Calculated properties

When Pd2Cu3Au in P4/mmm is calculated with r²SCAN (remark: elastically unstable), the C11 is 171 GPa, the C12 is 174 GPa, the C13 is 157 GPa, the C33 is 204 GPa, the C44 is 94.4 GPa and the C66 is 102 GPa.
We ran r²SCAN on intermetallic La6Pd13Cd4 in #229 and found that its modulus of rigidity is 34.6 GPa, its modulus of elasticity in tension is 92.8 GPa, its Poisson's ratio ν is 0.34, its volumetric mass density is 9.14 g/cm³, its bulk modulus under hydrostatic loading is 97.7 GPa and its universal elastic anisotropy index is 0.55.
We ran r²SCAN on Ti2CoPt in P2/m and found that its Ti 3d partial density of states at the Fermi level per eV per Ti atom is 0.77, its Co 3d partial density of states at the Fermi level per eV per Co atom is 0.27 and its Pt 5d partial density of states at the Fermi level per eV per Pt atom is 0.30.
We ran r²SCAN on intermetallic Ca5Pt2Ag in #140 and found that its closest Pt–Pt contact distance is 2.83 Å, its Ca–Pt nearest-neighbor distance is 2.95 Å and its Ca–Ag nearest-neighbor distance is 3.33 Å.